We ran r2SCAN on NbTi2Ge in P4/mmm and found that its width of hyperbolic range is 0.00 eV and its mean interband ε2 from 800 to 2500 nm is 39.
We ran r2SCAN on Zn2CoLa6 in P-62m and found that its quadrupole coupling size (Zn) is 10.8 MHz and its highest NQR line (Zn) is 3.24 MHz.
We ran r2SCAN on CrMo5 in Cmmm and found that its mean Bader basin volume (Mo) is 15.7 Å³ and its mean Bader basin volume (Cr) is 11.9 Å³.
We ran r2SCAN on LaYRh4In2 in P-6m2 and found that its states at the Fermi level is 0.52 per eV per atom.
We ran r2SCAN+rVV10 on Na3Ca3AlSb4 in P63mc and found that its electron density of states mass is 0.43 m_e, its effective density of conduction states at 300 K is 7.1e+18 per cm³, its distance to the next conduction band is 0.51 eV, its hole mass is 0.34 m_e, its hole density of states mass is 0.43 m_e and its effective density of valence states at 300 K is 7.1e+18 per cm³.
We ran r2SCAN on BaLa3Mg4 in Pmmm and found that its interband ε2 (3 eV) is 9.1 and its interband ε2 (5 eV) is 5.1.
We ran r2SCAN on In2Eu in P63/mmc and found that its interband ε2 (3 eV) is 16 and its interband ε2 (5 eV) is 4.2.
When CaYRhGe2 in C2/m is calculated with r2SCAN, the absorption of a small sphere in water (400 to 700 nm) is 18 μm²/μm³ and the absorption of a small sphere in water (700 to 1350 nm) is 6.3 μm²/μm³.